First-principles data

| Formula | Space group | Functional | CIE L* | Redness (a*) | CIELAB b* | Chroma C* |
|---|---|---|---|---|---|---|
| BiIn2Mg4 | Cmcm | r²SCAN | 87 | 1 | -2 | 2 |
| In2Pt2Mg | Pmmn | r²SCAN | 84 | 0.00 | 20 | 20 |
| RuCoHfSc | F-43m | r²SCAN | 75 | -3 | 3 | 4 |
| Be5Rh6As | Cmmm | r²SCAN | 73 | 0.00 | -2 | 2 |
| AlZnSrBa | R3m | r2SCAN+rVV10 | 80 | -3 | 14 | 15 |
| Zn4Cu4La3 | Immm | r²SCAN | 82 | 0.00 | 4 | 4 |
| Zr2MoAl | P4/mmm | r²SCAN | 77 | 2 | -5 | 6 |
| Rh3Y | P6_3/mmc | r²SCAN | 85 | -1 | 5 | 6 |
| Zr2Au2Zn15 | R-3m | r²SCAN | 76 | 2 | -2 | 2 |
| Sc6Cu2Zn | Immm | r²SCAN | 78 | 2 | 4 | 4 |
| Ga4NiBa | Pmma | r²SCAN | 80 | -1 | -1 | 1 |
| Sc6CuAl5 | Cmmm | r²SCAN | 80 | 0.00 | 5 | 5 |
| CuLa2N | Cmcm | r²SCAN | 70 | 8 | 8 | 11 |
| Ag4Sc3Ge2Si2 | Immm | r²SCAN | 77 | 1 | 1 | 1 |
| Au4MgLa2Ge3 | P-4m2 | r²SCAN | 77 | 0.00 | 0.00 | 1 |
| SrSiH | R-3m | r²SCAN | 63 | -3 | 1 | 3 |
| Sn3InMg | Ama2 | r²SCAN | 85 | 0.00 | 0.00 | 0.00 |
| IrYbGe | Pnma | r²SCAN | 72 | 3 | 2 | 4 |
| Li6Mg3Zn | P21/m | r²SCAN | 90 | -4 | -2 | 4 |
| IrSi4P4 | P1 | r²SCAN | 60 | -1 | -14 | 15 |
| Ni7Hf3As4 | C2/m | r²SCAN | 75 | 2 | 2 | 3 |
| Ni3Ge2 | Cmcm | r²SCAN | 78 | 0.00 | 3 | 3 |
| NiRh4CuGa2 | P4/mmm | r²SCAN | 81 | 1 | 3 | 3 |
| Cu2MgY3 | P4/mmm | r²SCAN | 78 | -3 | 6 | 7 |